Calculated properties

When the oxidative addition reaction Rh(CH2CHCH2)(CO)2 + HCl → RhH(CH2CHCH2)Cl(CO)2 in the gas phase is calculated with ωB97M-V//ωB97X-D3(BJ), the Eckart κ(T) for the highest transition state at T = 100 °C is 1.4, the Eckart κ(T) for the highest transition state at T = 200 °C is 1.2, the Eckart κ(T) for the highest transition state at T = 300 °C is 1.1 and the Eckart κ(T) for the highest transition state at T = 400 °C is 1.1.
We ran ωB97M-V//ωB97X-D3(BJ) on the gas-phase oxidative addition Ir(acac)(cod) + NH3 → IrH(acac)(NH2)(cod) (acac: acetylacetonate, cod: 1,5-cyclooctadiene) and found that its Eckart κ(T) for the highest transition state at T = 100 °C is 2.9, its Eckart κ(T) for the highest transition state at T = 200 °C is 1.9, its Eckart κ(T) for the highest transition state at T = 300 °C is 1.5 and its Eckart κ(T) for the highest transition state at T = 400 °C is 1.3.
When the gas-phase reaction RhCl(CO)2 + H2O2 → Rh(OOH)(CO)2 + HCl is calculated with ωB97M-V//ωB97X-D3(BJ), the Eckart κ(T) for the highest transition state at T = 100 °C is 1, the Eckart κ(T) for the highest transition state at T = 200 °C is 1, the Eckart κ(T) for the highest transition state at T = 300 °C is 1 and the Eckart κ(T) for the highest transition state at T = 400 °C is 1.
We ran ωB97M-V//ωB97X-D3(BJ) on the gas-phase reaction HfI4 + cyclo[OSiH2OSiH2OSiH2] → Hf(OSiH2OSiH2OSiH2I)I3 (second reactant: a molecular model of a siloxane ring of three Si; surface modeled: silica) and found that its Eckart κ(T) for the highest transition state at T = 100 °C is 1, its Eckart κ(T) for the highest transition state at T = 200 °C is 1, its Eckart κ(T) for the highest transition state at T = 300 °C is 1 and its Eckart κ(T) for the highest transition state at T = 400 °C is 1.